Mg4HfW2O12 in R-3 was studied in r²SCAN, where its high-frequency dielectric constant ε$_∞$ equals 4.47, its lowest optical phonon frequency at Γ equals 125 cm^-1 and its highest zone-centre vibrational frequency including the LO shift equals 854 cm^-1.